Simulation summary

In₃Se₂ (No. 166), (101̄1) slab, 3.5 Å film by DFT-PBEsol (remark: doubtful) -> work function 4.17 eV
Pd2Au2Ag3 (C2/m), (100) surface, 8.8 Å film by optB86b-vdW -> density of states within about 0.2 eV of the Fermi level 0.317 states/eV per atom
Ti5RhPd4 (P4/mmm), (101) surface, 8.4 Å film by rVV10 -> density of states within about 0.2 eV of the Fermi level 1.306 states/eV per atom
SrPd₅Bi₂, slab model of the (001) surface, about 12 Å thick (on the ordered crystal's own axes) by DFT-HSE06 -> work function 4.39 eV
Fe₂Ir (No. 12), (100) slab, 4.2 Å film by MACE-MPA-0 (machine-learned potential) -> surface energy 2.54 J/m2
ScInSe₂ (No. 160) by DFT-r2SCAN -> lattice constant a 3.899 Å, lattice constant c 23.31 Å
LaAg₂Zn (No. 166), (101̄0) slab, 7.9 Å film by DFT-r2SCAN (remark: doubtful: the cells may differ in a second way, such as a distortion that only some of them made, so their differences needn't come from the stated change) -> surface energy 0.86 J/m2
RuCoNiAl₃ (No. 156) by DFT-r2SCAN -> density of states within about 0.4 eV of the Fermi level 0.414 states/eV per atom
orthorhombic AgInSe₂, (010) slab, 4.3 Å film by DFT-HSE06 -> computed band gap 2.52 eV; vs expt.: bulk AgInSe2 (chalcopyrite, I-42d): band gap = 1.24 eV (direct)
AsPTe3 (C2/m) by r2SCAN+D3(BJ) (remark: doubtful: the cell and its end members may not have kept one structure) -> energy of mixing from As2Te3 and P2Te3 in the R-3m structure 6.582 meV/atom
TiCoSi (No. 189) by DFT-HSE06 (remark: doubtful: the average over energy may be far from the value at the Fermi level itself, and can even change the other way) -> density of states within about 0.4 eV of the Fermi level 0.334 states/eV per atom
CaLa₂CoBi (No. 10) by vdW-DF-C09 -> density of states within about 0.4 eV of the Fermi level 0.614 states/eV per atom
NbW7 (P4/mmm), Mo substituting for W (site 4 of 4), 1 in 28 by rev-vdW-DF2 -> density of states within about 0.4 eV of the Fermi level 0.420 states/eV per atom
C15 ScAl₂ (No. 227), neutral point defect Cᵢ, 24-atom cell by DFT-r2SCAN -> largest shift of a host atom 0.293 Å
LaPdCuSn₂ (No. 129), (100) slab, 9.0 Å film by r2SCAN+rVV10 -> work function 4.19 eV
tysonite-type BiF₃, (0001) slab, 3.6 Å film by r2SCAN+SOC -> electron affinity 4.80 eV
Ga4AlN2P3 (R3m), (11-20) surface, 5.4 Å film by SCAN+rVV10 -> computed band gap 1.05 eV
VCoGe (No. 62) by DFT-HSE06 -> density of states within about 0.4 eV of the Fermi level 0.323 states/eV per atom
ZrIrCoZn (No. 216), (110) slab, 8.7 Å film by MS-PBEl -> work function 4.15 eV
Zr₃Ir₂RhGa₃ (No. 189), (101̄0) slab, 18.6 Å film by DFT-HSE06 (remark: doubtful) -> density of states within about 0.2 eV of the Fermi level 0.457 states/eV per atom
Cs₂CaCl₂I₂ (No. 139), (100) slab, 5.4 Å film by DFT-HSE06 -> mean distance to the nearest neighbour 3.046 Å, distance between the film's outermost nuclei 2.999 Å, shortest distance between two atoms 2.634 Å
ordered In₀.₄Ga₀.₆P (No. 44) by DFT-HSE06 -> mean electron effective mass 0.11 m_e
LaCoIn₅ (No. 123), point defect Fe_Co, 1 in 4 by DFT-r2SCAN (remark: doubtful) -> substitution energy 0.22 eV
paramontroseite VO₂ (No. 62) by DFT-r2SCAN -> density of states within about 0.4 eV of the Fermi level 0.414 states/eV per atom, spin polarisation near the Fermi level 99.93 %, largest spin moment on one atom 0.920 μB